Calculated properties

With HISS, we obtain for a C dopant on a Si site complexed with H at an interstitial site in β-Si3N4 (spin-polarized, total moment 1 μB at charge state -2 and 0 μB at charge state -3, not the lowest-energy structure but a metastable one at charge state -3) (remark: it has rearranged away from the named sites; one charge is never the lowest (negative U); this method missed its lab check) a (2−/3−) defect level above the top of the valence band of 4.98 eV and a (2−/3−) defect level below the bottom of the conduction band of 1.65 eV.
Calculations on an As dopant on a Hf site in m-HfO2 (M_tot = 1 μ_B at q = -4, M_tot = 0 μ_B at q = -5) with HISS (remark: it has rearranged away from the named sites; one charge is never the lowest (negative U); an unsure charge correction; this method missed its lab check) yield a (4−/5−) defect level above the top of the valence band of 5.28 eV and a (4−/5−) defect level below the bottom of the conduction band of 1.30 eV.
With DFT-HSE06, we obtain for Li on Si's site in 4H-SiC (space group P63mc) (on the 2a site with 4 C neighbours at a mean 1.88 Å) (remark: a charge may not be stable; the host's gap may be too narrow) a (2−/3−) defect level above the top of the valence band of 2.04 eV and a (2−/3−) defect level below the bottom of the conduction band of 1.10 eV.
With r2SCAN+rVV10 with spin–orbit coupling, we obtain for Si on S's site in free-standing monolayer 2H-WS2 (remark: such values missed their lab check) a (0/−) defect level above the top of the valence band of 0.56 eV, a (0/−) defect level below the bottom of the conduction band of 1.15 eV, a vacuum-referenced (0/-1) charge transition level of -5.16 eV, a (−/2−) defect level above the top of the valence band of 2.25 eV, a (−/2−) defect level below the bottom of the conduction band of -0.54 eV and a vacuum-referenced (-1/-2) charge transition level of -3.47 eV.
With r2SCAN with HSE06 band edges, we obtain for a Si dopant on an O site in ZrO2 (space group Pca21) (4a site, nearest neighbours 3 Zr + 1 O, d_avg = 2.23 Å) (remark: the host's gap may be too narrow) a (4+/2+) defect level above the top of the valence band of 3.41 eV, a (4+/2+) defect level below the bottom of the conduction band of 2.09 eV, a (0/2−) defect level above the top of the valence band of 4.45 eV and a (0/2−) defect level below the bottom of the conduction band of 1.05 eV.
With DFT-r2SCAN, we obtain for a Hf monovacancy complexed with an O monovacancy in ordered Hf0.5Zr0.5O2 (space group Pc) (chemically ordered alloy, most stable configuration at every charge state) (remark: not checked against measurements) a (2−/3−) defect level above the top of the valence band of 4.13 eV, a d(ET − EV)/dp, -2/-3 level of 8 meV/GPa and a pressure dependence of the (-2/-3) level depth below EC, d(EC − ET)/dP of 5 meV/GPa.
With DD-RSH-CAM, we obtain for a N dopant on a Se site in zinc blende ZnSe (space group F-43m) (remark: this method missed its lab check) a (0/−) defect level above the top of the valence band of 0.29 eV and a (0/−) defect level below the bottom of the conduction band of 2.79 eV. As measured, ZnSe (F-43m) has a defect level above the valence band of 111 meV (for N, shallow acceptor) and a defect level above the valence band of 114 meV (for N, acceptor, LPE and OMCVD-grown, photoluminescence).
Calculations on substitutional Re at the W site in a freestanding 2H-WSe2 monolayer under a tensile biaxial strain of 4% with dielectric-dependent range-separated hybrid r2SCAN (remark: depends on the cell's size; such values missed their lab check) yield a (+/0) defect level above the top of the valence band of 1.13 eV, a (+/0) defect level below the bottom of the conduction band of 0.83 eV and a vacuum-referenced (+1/0) charge transition level of -4.72 eV.
With dielectric-dependent range-separated hybrid r2SCAN, we obtain for Mo_S in free-standing monolayer 2H-MoS2 (remark: such values missed their lab check) a (+/0) defect level above the top of the valence band of 0.89 eV, a (+/0) defect level below the bottom of the conduction band of 1.86 eV, a vacuum-referenced (+1/0) charge transition level of -5.77 eV, a (0/−) defect level above the top of the valence band of 1.91 eV, a (0/−) defect level below the bottom of the conduction band of 0.84 eV and a vacuum-referenced (0/-1) charge transition level of -4.75 eV.
With DD-r2SCAN, we obtain for a C dopant on an O site complexed with F at an interstitial site in low quartz (SiO2) (lowest-energy configuration for each charge state) (remark: not checked against measurements) a (+/0) defect level above the top of the valence band of 3.89 eV, a d(ET − EV)/dp, +1/0 level of 40 meV/GPa and a pressure dependence of the (+1/0) level depth below EC, d(EC − ET)/dP of 89 meV/GPa.
Calculations on Re on Ga's site in InGaZnO4 (space group P2/m) (with its cations ordered, net spin 2 μB at charge +2 and 3 μB at charge +1) with DFT-HSE06 yield a (2+/+) defect level above the top of the valence band of 2.80 eV and a (2+/+) defect level below the bottom of the conduction band of 0.22 eV.
With DFT-HSE06, we obtain for Fe at an interstitial site in wurtzite GaN (space group P63mc) (lowest-energy configuration for each charge state) (remark: not checked against measurements) a (3+/2+) defect level above the top of the valence band of 0.14 eV, a d(ET − EV)/dp, +3/+2 level of -14 meV/GPa and a pressure dependence of the (+3/+2) level depth below EC, d(EC − ET)/dP of 52 meV/GPa.
Calculations on B at an interstitial site in c-Si (M_tot = 1 μ_B at q = 0, M_tot = 0 μ_B at q = -1) with DFT-r2SCAN (remark: one charge is never the lowest (negative U); this method missed its lab check) yield a (0/−) defect level above the top of the valence band of 0.59 eV and a (0/−) defect level below the bottom of the conduction band of 0.18 eV. Experiment gives Si (Fd-3m) a defect level below the conduction band of 0.37 eV (single crystal, for B, acceptor, (-/0), interstitial boron, negative-U centre, electron-irradiated, DLTS and ESR) and a defect level below the conduction band of 0.45 eV (for B, interstitial B, acceptor (-/0), negative-U, two-electron emission, DLTS).
Calculations on interstitial Mo in monoclinic As2Se3 (space group P21/c) with DFT-HSE06 (remark: a lower state may be missing; less sure for a partly filled d or f shell; this method missed its lab check) yield a (3+/2+) defect level above the top of the valence band of 0.66 eV, a (3+/2+) defect level below the bottom of the conduction band of 1.40 eV, a (2+/0) defect level above the top of the valence band of 0.86 eV and a (2+/0) defect level below the bottom of the conduction band of 1.20 eV.